gas-phase dissociative electron attachment e⁻ + V(NtBu)H3 → VH3⁻ + NtBu
functional: ωB97M-V//ωB97X-D3(BJ)
remark: not checked against measurements; unsure, as CCSD(T) disagrees; the double hybrid and the other functionals disagree
thermochemical threshold Eth(0 K): 2.32 eV

alpha-quartz SiO2 (P3221), defect pair of substitutional tin on the silicon site and a missing oxygen atom, most stable configuration of each charge state
functional: HSE06 hybrid DFT
remark: the supercell may bias an open shell's anisotropy; not checked against measurements
Fermi level above EV at which the stable charge state changes between 0 and -1, for a hydrostatic volume change of -1.5%: 6.410 eV
Fermi level above EV at which the stable charge state changes between 0 and -1, for a hydrostatic volume change of +1.5%: 6.359 eV
(0/-1) charge transition level above the VBM at -2% biaxial strain in the (001) plane: 6.452 eV
(0/-1) charge transition level above the VBM at +2% biaxial strain in the (001) plane: 6.305 eV
(0/-1) charge transition level above the VBM at -1% strain under uniaxial stress along [100], most favorable defect orientation: 6.391 eV
(0/-1) charge transition level above the VBM at +1% strain under uniaxial stress along [100], most favorable defect orientation: 6.343 eV

ordered Mg0.5Zn0.5O (Pmc21), substitutional tin on the magnesium site, ordered alloy, under the most favorable growth conditions for the defect, Δμ_Sn = 0 eV and Δμ_Mg = -3.09 eV relative to the elemental phases
functional: r2SCAN with HSE06 band edges
remark: the host itself is unstable; the chemical potentials are unsure; an unsure finite-size correction; not checked against measurements
formation energy at the VBM for charge state +2: -4.37 eV
formation energy ΔEf with the Fermi level at the center of the bandgap: -0.50 eV

Ir growth on Ir(211) by thermal ALD with alternating pulses of Ir(C2H4)2(acac) and NH3, doses: 10 Pa for 2 s then 100 Pa for 10 s, with 5 s purges, acac: acetylacetonate
functional: a mean-field microkinetic model on RPBE//rev-vdW-DF2 (worse than guessing on published processes)
remark: this model missed its lab check; every site acts as a step edge in the model; the model has no sink for the precursor's carbon, so any that stays limits growth; self-limited growth
net growth per cycle (GPC) of Ir at 300 °C: 0.34 atoms/nm²
net growth per cycle (GPC) of Ir at 400 °C: 0.59 atoms/nm²

4H-SiC (P63mc), defect pair of substitutional chlorine on the carbon site and substitutional gallium on the silicon site, 4H polytype, charge -1, spin 1/2, on the hexagonal site of C and the hexagonal site of Si, about C1 symmetry, nucleus: Si with 3 C at 1.83 to 1.84 Å, 1 Cl at 2.45 Å and 3 Si at 2.63 to 2.64 Å, with the most spin
functional: PBEsol on HSE06 geometries
spin density integrated over the atom's Voronoi cell: 0.234 electrons

Si(100)-(2×1) with Br-saturated dimers (1 Br on each dimer Si), one impact of a neutral 50 eV Ar atom, incident at 30° from the normal, on a line that passes 1.79 Å from Br 2.1 Å above the top and 1.40 Å from Si at the top, slab at 0 K, depths below the host's highest atom, negative above it
functional: r2SCAN molecular dynamics
remark: one trajectory, not a mean
projectile kinetic energy at 0.8 fs: 50.01 eV
projectile kinetic energy at 5 fs: 49.99 eV
projectile kinetic energy at 9.2 fs: 49.66 eV
projectile kinetic energy at 13.4 fs: 48.16 eV
projectile kinetic energy at 17.7 fs: 44.70 eV
projectile kinetic energy at 22.2 fs: 42.51 eV

amorphous WO3, reaction W-O + H2 → W-H + H-O of one molecule with one W-O bond, at one 1.83 Å bond picked as typical, with the attacked W bonded to 6 O, and the leaving O to 2 W at an angle of 112° to the bond, at the transition state
functional: r2SCAN+rVV10
remark: a learned potential made the glass; its cells are open ones, with large voids; reducing the cations instead may be far more favourable; the attacked bond doesn't fully break
imaginary frequency (rest of the glass fixed): 1287 cm^-1
r(W_attacked–O_leaving): 2.00 Å
W–H distance (attacked atom to the molecule's attacking atom): 1.89 Å
distance d(H–H) between the molecule's attacking atom and the atom being transferred: 1.02 Å
interatomic distance between the departing O and the migrating H: 1.22 Å

β-Si3N4(0001) with 6.0 NH2/nm² and 6.0 NH/nm², band of the Si-C stretch of CH3 bonded to Si (mixed with the skeletal bend at Si bonded to C and three N; symmetric Si-N stretch of NH bonded to two Si; the higher in wavenumber of 2 such; one mode per cell) at the reacting site after the step N-H* + SiMe2(NMe2)2 → N-SiMe(NMe2)2* + CH4, simulation cell of 1.5 nm²
functional: r2SCAN+rVV10
remark: the product may have lower forms
mean length of the bonds involved in the stretch: 1.871 Å
longitudinal interatomic force constant (Cartesian IFC) of the bond: 14.3 eV/Å²
proportion of the band due to the named motion: 32 %

substitutional hydrogen on an oxygen site, H_O, in amorphous indium silicon zinc oxide (In:Si:Zn = 3:1:2), averaged over sites
functional: HSE06 hybrid DFT
remark: a learned potential made the glass; not checked against measurements; leaves out levels buried in the valence band, so may be too shallow; some of its traps are shallow in r2SCAN, and may ionise in a larger cell
EKS − E_CBM for the filled defect level, q = -1: -0.86 eV

B4 ZnO, substitutional cobalt on the zinc site, 1 × 10^20 defects per cm^3, each with charge +1 and 4 unpaired electrons, no phonon scattering by free carriers
functional: r2SCAN + T-matrix and Boltzmann transport
remark: this method missed its lab check on dopants that give free carriers; leaves out scattering by the defect's spin or reorientation; the change in the bonds probably reaches beyond the atoms calculated
mean phonon-defect scattering rate at 1.5 THz (mass perturbation only): 0.0095 ns⁻¹
mean phonon-defect scattering rate at 2 THz (mass perturbation only): 0.034 ns⁻¹
mean phonon-defect scattering rate at 3 THz (mass perturbation only): 0.48 ns⁻¹
mean phonon-defect scattering rate at 4 THz (mass perturbation only): 0.83 ns⁻¹

the gas-phase ligand exchange SiHCl3 + SiH4 → SiH2Cl2 + SiH3Cl
functional: PBE0-D3(BJ)//ωB97X-D3(BJ)
remark: not checked against measurements
enthalpy of activation at 298 K (singlet pathway, from separated reactants): 173.3 kJ/mol

gallium zinc oxide (amorphous, 2 Ga per 1 Zn), O atom (bonded to 2 Ga and 1 Zn; 1.65 Å from the defect) at interstitial H (charge -1; as a hydroxyl; nearest metals Ga at 2.5 Å, Zn at 2.5 Å, Ga at 2.5 Å, Ga at 2.7 Å and Ga at 2.8 Å)
functional: HSE06 on r2SCAN geometries
remark: such values missed their lab check; a learned potential made the glass; metals trap two of the electrons
¹⁷O quadrupole coupling constant (C_Q): -4.46 MHz

additional cobalt atom in the amorphous La2O3 matrix, q = +3, average of the lowest-energy sites of the cells
functional: r2SCAN meta-GGA
remark: a learned potential made the glass; charge or spin leaves the guest in some cells; an electronic state is unsure
electrons lost by Co according to Bader charge analysis: 1.29 e
total magnetisation: 3.3 μB

dissociative electron capture by PH2(NiPr2) in the gas phase giving PH2 + NiPr2⁻
functional: PBE0-D3(BJ)//ωB97X-D3(BJ)
remark: not checked against measurements
thermochemical threshold Eth(0 K): 1.98 eV

reduced-density amorphous InGaZnO4 (ρ = 5.24 g cm⁻³), H atom (neighbours Ga at 1.64 Å (which has 3 O), Ga at 1.84 Å (3 O); nearest O at 2.65 and 2.74 Å) at an O vacancy holding one H (charge 0; as H on metal; the missing O was bonded to 2 Ga and 1 Zn; nearest metals Ga at 1.8 Å, Ga at 1.8 Å, In at 3.0 Å, Zn at 3.1 Å and Zn at 4.0 Å)
functional: r2SCAN meta-GGA
remark: a learned potential made the glass; this form is never the stable one in HSE06
Ns↑ − Ns↓ in the atom's PAW sphere: 0.007 electrons

aqueous conversion of [Bi(C5H7O2)(OH)(H2O)2]⁺ (square pyramidal, singlet, ligand bound by 2 carbonyl O) to [Bi(C5H7O2)(OH)(H2O)4]⁺ (pentagonal bipyramidal, singlet, ligand bound by 2 carbonyl O), balanced by liquid water; ligand, in any protonation state: acetylacetonate
functional: ωB97M-V/SMD//B3LYP-D4 with 12 explicit outer waters and a learned potential's vibrations
remark: not checked against measurements; unsure by about 10 kJ/mol
standard Gibbs free energy change at 25 °C: 8.0 kJ/mol

free-standing (111) slab of polar orthorhombic (Pca21) HfO2 with 5 cation layers, polar axis ∥ c, 4 O_ads (peroxide)/45 Å² on each face
functional: r2SCAN+rVV10
remark: not checked against measurements; the relaxation didn't fully converge; without spin, though a triplet is lower in r2SCAN+rVV10
mean M–(μ_2-O) bond distance on the face with positive bound charge: 2.01 Å
mean Bader charge qB of μ_2-O at the surface on the positive side of the polarization: -1.06 e
mean M–(μ_3-O) bond distance on the face with positive bound charge: 2.10 Å
mean Bader charge qB of μ_3-O at the surface on the positive side of the polarization: -1.27 e
mean M–(μ_4-O) bond distance on the face with positive bound charge: 2.16 Å
mean Bader charge qB of μ_4-O at the surface on the positive side of the polarization: -1.34 e

a-InGaZnO (In:Ga:Zn = 3:1:1), O atom (of those within 4 Å) whose 1s level changes most at an O vacancy holding two H (charge 0)
functional: HSE06 on r2SCAN geometries
remark: such values missed their lab check; a learned potential made the glass; some sites aren't minima in HSE06; some sites include a lasting rearrangement of the glass
average absolute ¹⁷O quadrupole coupling constant C_Q for 8 sites: 3.82 MHz
min abs(C_Q) of ¹⁷O over 8 sites: 2.24 MHz
largest absolute ¹⁷O quadrupole coupling constant C_Q among 8 sites: 5.98 MHz
1σ dispersion in the magnitude of C_Q (e²qQ/h) for ¹⁷O over 8 sites: 1.29 MHz

Al(CH3O)* → Al* + CH3O* (Al3Ta(110), Al-terminated)
functional: RPBE//rev-vdW-DF2
Ea from the adsorbed reactant: 0.17 eV

HF2⁻-induced rupture of the Si–O linkage of Si(OH)3-OH in aqueous medium, 6 additional explicit water molecules, 1 M etchant, associative mechanism
functional: LC-ωPBE-D3(BJ)/SMD//B3LYP-D4
remark: this method missed its lab check
ΔG‡ at 25 °C (maximum rise in G from the reactants or any prior minimum): 54.0 kJ/mol
log10 of the Eyring rate constant per bond (s⁻¹) at 25 °C and 1 M etchant: 3.3

ZrSi2 (Cmcm), interstitial C, most stable site, C taken from diamond
functional: PBEsol on rescaled r2SCAN geometries
remark: not checked against measurements
energy of solution ΔE_sol (ZPE not included): 2.80 eV

Ga substituting for As near the pseudomorphic In0.5Ga0.5As/InP(001) interface, 3.8 angstroms inside the In0.5Ga0.5As from interface 1, at a site with 2 Ga and 2 In bonds
functional: HSE06 hybrid DFT
remark: one site in one model; one charge is only metastable; this method missed its lab check
ε_vert(-1→-2) − E_VBM(In0.5Ga0.5As): 0.99 eV
reorganisation energy released in charge state -2 after vertical charge transition from -1: 0.24 eV
ε_vert(-2→-1) − E_VBM(In0.5Ga0.5As): 0.53 eV
reorganisation energy released in charge state -1 after vertical charge transition from -2: 0.22 eV
mass-weighted atomic displacement on charge capture or emission, ΔQ (-1/-2): 3.9 amu^½ Å

dissociation of adsorbed AlH3 into AlH2* and H* on Al-terminated ZrAl3(110) (D0₂₃ structure)
functional: RPBE//rev-vdW-DF2
Ea from the adsorbed reactant: 0.35 eV
apparent activation energy relative to the gas-phase reactant: -1.48 eV

(Y, V) co-doped monoclinic HfO2 (P21/c) with 9.38% Y and 9.38% V on the cation sites, zero stress, one Hf26Y3V3O64 special quasirandom structure (SQS)
functional: HSE06 on r2SCAN+rVV10 geometries
remark: not checked against measurements
highest occupied electronic level measured from that of the polar Pca2_1 structure, with energies lined up at the anions: 0.12 eV
anion-aligned conduction band edge, with the polar Pca21 phase's conduction band edge as zero: 0.02 eV

gas-phase oxidative addition Rh(C2H4)Cp + HF → RhH(C2H4)CpF
functional: transition-state theory with Eckart tunneling on CCSD(T)//ωB97X-D3(BJ)
remark: the same calculation in ωB97M-V missed its lab check on rates; may be far slower at low pressure; its basis overbinds saddles with such heavy atoms, so the barrier is probably too low
log₁₀ of the rate coefficient in cm³ molecule⁻¹ s⁻¹ at 100 °C in the high-pressure limit: -16.5
log₁₀ of the rate coefficient in cm³ molecule⁻¹ s⁻¹ at 200 °C in the high-pressure limit: -15.8
log₁₀ of the rate coefficient in cm³ molecule⁻¹ s⁻¹ at 300 °C in the high-pressure limit: -15.3
log₁₀ of the rate coefficient in cm³ molecule⁻¹ s⁻¹ at 400 °C in the high-pressure limit: -14.9

reaction Ru(MeCp)2* → Ru(MeCp)* + (MeCp)* on Ru(0001) precovered with 10.1 H per nm², A = 1.59 nm²
functional: rev-vdW-DF2
remark: the search may have missed a lower arrangement of the layer; DFT didn't follow the whole path
length of the breaking Ru-C bond in the transition state: 2.19 Å
imaginary frequency of the transition state (magnitude, rigid slab): 67 cm^-1
net QTAIM charge on the adsorbate in the transition state: -0.08 e
zero-point vibrational energy correction to the forward reaction barrier: -0.09 eV

NiSi2 (Fm-3m), interstitial lithium atom
functional: optB86b-vdW on r2SCAN geometries
remark: not checked against measurements
dissolution energy of Li, referenced to bulk Li: 0.46 eV

the aqueous half-reaction [TeOF(OH)4]⁻ + 2 H⁺ + 2 e⁻ ⇌ [TeOF(OH)2]⁻ + 2 H2O
functional: DLPNO-CCSD(T)/CBS//B3LYP-D4 plus ωB97M-V/SMD solvation with no outer waters
remark: the same calculation in ωB97M-V/SMD missed its lab check; the method's mean absolute error on like measurements is 0.29 V
standard reduction potential E° versus the standard hydrogen electrode: 1.04 V

a-InGaZnO (In:Ga:Zn = 1:4:1), O atom (bonded to 3 Ga at 1.80 to 2.18 Å), melt-quench model no. 7, without defects
functional: r2SCAN meta-GGA
remark: such values missed their lab check; a learned potential made the glass
¹⁷O quadrupole coupling constant (C_Q): 5.36 MHz
EFG asymmetry parameter η: 0.85

gaseous Cd(C6H12N2)(Me)2 (C6H12N2 has SMILES C1CN2CCN1CC2), from the crystal with space group Pnma, 4 formula units per primitive cell
functional: rev-vdW-DF2
total dipole moment μ_tot: 2.24 D
harmonic frequency of the softest vibrational mode: 6 cm^-1
mean bond length ⟨d(Cd–C)⟩: 2.146 Å
mean bond length ⟨d(Cd–N)⟩: 2.690 Å

anatase TiO2, substitutional zinc on the titanium site, total spin moment of 1 μB in the -1 charge state and 0 μB in the -2 charge state
functional: HSE06 hybrid DFT
remark: one charge is never the lowest (negative U)
trap level Et − Ev (1-/2-): 1.03 eV
trap depth Ec − Et (1-/2-): 2.64 eV

one niobium atom on an unsupported 1H-WSe2 monolayer with two neighbouring selenium vacancies on the upper side, as adsorbed, incident from above
functional: r2SCAN+rVV10
remark: this method missed its lab check
height above the mid-plane of the sheet: 1.91 Å